reaction CH3C(O)OOH + [SiH2(OH)(BH3)]⁻ = CH3COOH + [SiH2(OH)(OBH3)]⁻ (aqueous, as written), undissociated molecules at 1 mol/L in pure water, no explicit solvent / ωB97M-V/SMD//B3LYP-D4 (remark: checked against only a few measurements) / Gibbs free energy of reaction at 25 °C: -480.7 kJ/mol / electronic energy of reaction: -492.5 kJ/mol
free-standing defect-free H-phase WSe2 monolayer with one Mo adatom, at 2% biaxial tensile strain, where it lands, in a periodic sheet of 81 atoms / r2SCAN+rVV10 / energy of the highest occupied state referenced to the atom-side vacuum level: -4.28 eV / lowest unoccupied level relative to vacuum on the atom side: -4.02 eV
OH-terminated amorphous SiO2 (4.1 OH nm⁻²), reaction [C2H5O]* + MoCl5 → Cl* + [C2H5O]MoCl4 at a full inhibitor layer of ethanol (bound by EtOH + OH* → C2H5O* + H2O; 3.4 per nm²), 1.45 nm² cell, gas at 10 Pa / transition-state theory on HSE06-D3(BJ)//r2SCAN+rVV10 (remark: not checked against measurements; one patch of a glass that a learned potential made; the slab has a lower form; with estimated vibrations) / Arrhenius activation energy for reaction from the adsorbed state (400 °C): 1.15 eV / log10[k(400 °C)/s⁻¹] for the adsorbed precursor state reacting: 2.5 / base-10 logarithm of the reverse rate coefficient in s⁻¹ at 400 °C: 3.3 / log10 of the reactive sticking probability at 400 °C: -9.0
iPr-dad adsorbed on Ni(111), iPr-dad: 1,4-diisopropyl-1,4-diazabutadiene / r2SCAN+rVV10//rev-vdW-DF2 (remark: the same calculation in rev-vdW-DF2 missed its lab check) / binding energy to the surface (negative if bound): -3.20 eV / formation energy relative to CH4(g), NH3(g) and H2(g): 6.20 eV
gas-phase dissociation InMe(NCO)⁻ → InMe⁻ + NCO / ωB97M-V//ωB97X-D3(BJ) (remark: not checked against measurements) / E_diss at 0 K: 4.71 eV
polar orthorhombic (Pca21) HfO2 with Sr on 6.25% of the cation sites and compensating vacancies on 3.12% of the O sites, (111) film at 0% biaxial strain, one quasi-random Hf30Sr2O62 cell, single domain, axis 1 the long one and 3 along the polarization as counted from fluorite / DFT-LDA (remark: not checked against measurements) / piezoelectric coefficient e33: -1.46 C/m² / piezoelectric coefficient e31: -1.01 C/m² / piezoelectric coefficient e32: -1.54 C/m² / piezoelectric coefficient e15: -0.16 C/m² / piezoelectric coefficient e24: 0.54 C/m²
CuAu-ordered GaAlAs2 [P-4m2, no. 115], H_i defect, an ordered alloy / DFT (r2SCAN) / Bader charge on H for defect charge state q = +1: -0.31 e / Bader charge on H for defect charge state q = -1: -0.81 e
bare amorphous InGaZnO4 substrate, surface Ga atom (bonded to 4 O, and to F of the adsorbate; 1.7 Å below the adsorbate-free surface's top heavy atom) beside intact adsorbed XeF2, coverage 0.86 per nm² / PBEsol ΔSCF on r2SCAN+rVV10 geometries (remark: its lab check passed, but had no case like this; one small patch, and a learned potential made the glass; its calibration, in a metal, may not carry over; at best metastable, as a reacted form is lower) / Ga 2p3/2 XPS peak position on a binding-energy scale zeroed at the adsorbate-free surface's vacuum level and calibrated with one measured line: 1122.75 eV
Si(001)-2×1 with H background coverage around the reaction site and one Ga atom just beneath that site, reaction Ge2H6(g) → GeH3* + GeH3* (dissociative adsorption) at the two atoms of one dimer (bare Si and bare Si), 2.36 nm² cell / r2SCAN+rVV10 (remark: not checked against measurements) / ΔE_ads before reaction (negative if bound): -0.46 eV / reaction energy relative to the separated reactants, product at the best site found: -1.92 eV
baddeleyite-type hafnium(IV) oxide, La_Hf–H_i, charge +1, spin 1/2, about C1 symmetry, nucleus: La with 7 O at 2.28 to 2.45 Å and 1 H at 2.85 Å, part of the defect, 2.34 Å from the atom with the most spin / hybrid DFT (HSE06) / net spin within the atom's Voronoi cell: 0.024 electrons / N_s↑ − N_s↓ in the atom's PAW sphere: 0.003 electrons / p-orbital spin population in the atom's PAW sphere: 0.016 electrons / d-orbital spin population in the atom's PAW sphere: 0.004 electrons / atomic f spin population ρ_f (PAW sphere): 0.003 electrons
rutile TiO2 with 1 Zr for Ti in 8 formula units, (101) film clamped to the lattice of MoO2, space group P1 / DFT (PBEsol) (remark: not checked against measurements; for one orientation of the dopants) / strain energy referenced to the fully relaxed, stress-free cell: 49.1 meV per formula unit / mean in-plane stress σ_∥ (tension positive): 7.1 GPa / in-plane strain ε_∥ applied via the basal lattice parameter (> 0 for tension): 4.56 % / in-plane epitaxial strain applied through c (positive for tension): -6.96 %
a-Si3N4 with 4.3 NH2/nm² and 4.3 NH/nm², reaction N-H* + Ru(PhEt)(Et-chd) → N-Ru(Et-chd)(PhEt·H)* (Ru(PhEt)(Et-chd) = (1-ethyl-1,4-cyclohexadiene)(ethylbenzene)ruthenium), 1.16 nm² cell / r2SCAN+rVV10 (remark: this method missed its lab check on barriers; a lower path may exist; crowded by its periodic images; its edge-sharing tetrahedra may be unusually reactive; one patch of a glass that a learned potential made; the adsorbed and transition states count from slightly different forms of the surface; the reference surface relaxed to a lower form; the slab has a lower form) / energy barrier with respect to the adsorbed state: 1.97 eV
HCHO adsorbed on Ru(0001) bearing a monolayer H overlayer in fcc hollows, coverage 0.99 per nm², intact / r2SCAN+rVV10 (remark: at best metastable, as a reacted form is lower in r2SCAN+rVV10) / minimum nonbonded O(ads)···Ru(surf) distance: 3.26 Å / maximum adsorption-induced C–O bond length change: 0.003 Å / maximum adsorption-induced C–H bond length change: -0.002 Å
diamond cubic elemental silicon, Sb_Si–N_i, charge 0, Cs symmetry, local vibrational mode: the highest of 3 / DFT (r2SCAN) / harmonic ¹⁴N → ¹⁵N isotope shift for the defect N atom: -27.0 1/cm
anatase TiO2 with 3 Ti replaced by Ga plus 1 Ga interstitial per 12 f.u., lowest arrangement found, stress-free, space group P1, the ideal anatase cell's axes a ≤ b / DFT-LDA (remark: the same calculation in r2SCAN+rVV10 missed its lab check) / soft-mode frequency ω_s in the a direction: 252 1/cm / soft-mode frequency ω_s in the b direction: 254 1/cm / soft phonon frequency for polarization along c: 309 1/cm / Δε_soft/ε_ion along a: 0.19 / relative weight of the soft mode in the phonon part of the permittivity (E ∥ b): 0.27 / fractional soft-mode contribution to ε_ion along c: 0.19
gas-phase reaction Se(SMe)2 → Se(SMe) + SMe / r2SCAN-D4//PBE0-D3(BJ) (remark: not checked against measurements) / bond dissociation enthalpy at 298 K: 197.9 kJ/mol
H⁺-consuming complexation of aqueous [Hf(OH)4(H2O)2] by H2NSO3⁻ yielding [Hf(H2NSO3)(OH)3(H2O)2] and H2O, ligand, in any protonation state: sulfamate / r2SCAN-D4/SMD//B3LYP-D4 with no outer waters and a literature proton hydration energy (remark: not checked against measurements, and ωB97M-V/SMD's mean absolute error on binding constants is 8.1 log units) / decimal logarithm of the equilibrium constant K at 25 °C: 6.6
CH2N* dissociation to HCN* + H* at the (110) surface of tungsten / rev-vdW-DF2 (remark: this method missed its lab check) / activation energy from the adsorbed reactant: 0.38 eV
PbTiO3 (perovskite), (001) film at +2% biaxial strain, space group Amm2, pseudocubic axes a ≤ b, single domain at 0 K and fixed strain / r2SCAN+rVV10 with PBEsol's Born charges and ε∞ (remark: this method missed its lab check; the cell is polar, so this may be a frozen ferroelectric's response) / average static dielectric constant: 170 / static dielectric constant perpendicular to the film: 123 / static dielectric constant ε_0 in the a direction: 193 / static dielectric constant along b: 194 / c-axis static dielectric constant: 123
fluorinated m-ZrO2(-111), F areal density 18.0 × 10¹⁴ cm⁻², reaction ZrBr2* + F* + HBr(g) → ZrBr3* + HF(g) at a top Zr atom (originally bonded to already come out onto the surface, 6.4 Å from its site, and has 6 F), in a rebuilt form of the surface, 1.33 nm² cell / RPBE//r2SCAN+rVV10 (remark: not checked against measurements; a state may be metastable; the surface has many rebuilt forms, and lower ones may exist; the surface is metastable, as it has a lower form) / reaction energy ΔE for taking up the ligand: 0.35 eV
amorphous Ga-Zn mixed oxide with a molar Ga-to-Zn ratio of 1:1, O atom (bonded to 2 Ga and 1 Zn; 3.67 Å from the defect) at an O vacancy holding two H (charge +2; as one H on metal and a hydroxyl; the missing O was bonded to 2 Ga and 2 Zn; nearest metals Ga at 1.8 Å, Zn at 2.6 Å, Zn at 2.9 Å, Ga at 3.0 Å and Zn at 3.1 Å) / HSE06 on r2SCAN geometries (remark: such values missed their lab check; a learned potential made the glass) / ¹⁷O quadrupolar coupling constant C_Q: 5.57 MHz
cyclo[CH2CH2CH2CH2CH2]_ads → cyclo[CH2CH2CH2CH2CH]_ads + H_ads at the cobalt (0001) surface / rev-vdW-DF2 (remark: this method missed its lab check) / activation energy from the adsorbed reactant: 0.83 eV / transition-state energy relative to the gas-phase reactant: 0.32 eV
4-formula-unit SrTiO3 perovskite supercell with 1 Ba substituted for Sr, (001) film clamped to the lattice of SrRuO3, space group Pm / r2SCAN+rVV10 (remark: not checked against measurements; for one orientation of the dopants) / strain energy referenced to the fully relaxed, stress-free cell: 1.2 meV per formula unit / mean in-plane stress σ_∥ (tension positive): -0.7 GPa / misfit strain u_m (biaxial, u_m > 0 for tension): -0.37 %
periclase (magnesium monoxide), Pd_Mg defect, in its lowest form at each charge / hybrid DFT (HSE06) (remark: the supercell may bias an open shell's anisotropy; not checked against measurements) / strain derivative of the formation energy in charge state 0 under tensile biaxial strain in the (001) plane: -78 meV/% / strain derivative of the defect formation energy under uniaxial tension along [110], charge state 0: -37 meV/%
amorphous Si2N2O network, reaction Si-O + H2O → Si-OH + H-O of one molecule with one Si-O bond, at one 1.63 Å bond picked for a low transition state, with the attacked Si bonded to 3 O and 1 N, and the leaving O to 2 Si at an angle of 122° to the bond / rev-vdW-DF2 on r2SCAN+rVV10 geometries (remark: the same calculation in r2SCAN+rVV10 missed its lab check on reaction energies; a learned potential made the glass; the attacked bond doesn't fully break) / energy of reaction from the separated gas molecule and glass, negative when energetically favored: -0.45 eV
reaction Ni(iPr-dad)2* → Ni(iPr-dad)* + iPr-dad* on Si-terminated NiSi2(111), iPr-dad: 1,4-diisopropyl-1,4-diazabutadiene / harmonic transition-state theory on RPBE//rev-vdW-DF2 (remark: the path may rise further; only an estimate, as no saddle converged; the reactant is unbound in this method, so this means little) / log10 of the forward rate constant in s⁻¹ at 200 °C: 2.4 / log10 of the forward rate constant in s⁻¹ at 300 °C: 4.2 / log10 of the forward rate constant in s⁻¹ at 400 °C: 5.4
gas-phase reaction Sn(NiPr2)4 → SnH(NiPr2)3 + iPrN=CMe2 / PBE0-D3(BJ) / imaginary frequency of the transition state (absolute value): 811 1/cm / breaking C-H bond length in the transition state: 1.799 Å / breaking Sn-N bond length in the transition state: 2.272 Å / transition-state Sn-H bond length (bond being formed): 1.938 Å
Si0.5Ge0.5(100)-(2×1), with one Cl on each dimer atom, etch step (*Ge)(*Si)GeCl2 + Cl2(g) → (*Ge)GeCl3 + *SiCl (Cl2 breaking the Ge-Si back bond; once the site has reacted with 1 Cl2), at the Ge that starts bonded to Cl at 2.18, Cl at 2.27, Si at 2.44 and Ge at 2.52 Å, whose 2.44 Å bond breaks, 1.22 nm² cell / rev-vdW-DF2//r2SCAN+rVV10 (remark: not checked against measurements; includes the strain of a crowded layer; one random arrangement of the alloy) / energy of reaction (infinitely separated reactants to product): -2.32 eV
gaseous ZnEt(iPr), name: ethyl(isopropyl)zinc / ωB97M-V//ωB97X-D3(BJ) (remark: not checked against measurements) / AIE: 7.86 eV
boron–aluminum neutral-atom pair in isolation, lowest electronic state found, spin-unrestricted / scalar-relativistic r2SCAN / ⟨S²⟩ value at R = 0.3 Å: 2.02 / ⟨S²⟩ value at R = 0.35 Å: 2.02 / ⟨S²⟩ value at R = 0.4 Å: 2.01 / ⟨S²⟩ value at R = 0.45 Å: 2.01 / ⟨S²⟩ value at R = 0.5 Å: 2.01 / ⟨S²⟩ value at R = 0.6 Å: 2.01
gaseous Ti(nBu)(NMe2)3 / PBE0-D3(BJ) / distance from the central Ti to the ligand C atom: 2.117 Å / distance from the central Ti to the ligand N atom: 1.889 Å / central Ti atomic charge from intrinsic atomic orbitals: 1.31 e / QTAIM charge on the central Ti: 2.05 e
V_O in a-In-Ga-O (In:Ga = 1:2), mean over samples / HSE06 + transition-state theory with r2SCAN prefactors (remark: a learned potential made the glass; not checked against measurements) / log10 of the effective defect diffusivity in cm²/s at 100 °C, Fermi level at the conduction band minimum, including trapping at charge 0: -21.0 / log10 of the effective defect diffusivity in cm²/s at 200 °C, Fermi level at the conduction band minimum, including trapping at charge 0: -16.8 / log10 of the effective defect diffusivity in cm²/s at 300 °C, Fermi level at the conduction band minimum, including trapping at charge 0: -14.0 / log10 of the effective defect diffusivity in cm²/s at 400 °C, Fermi level at the conduction band minimum, including trapping at charge 0: -12.1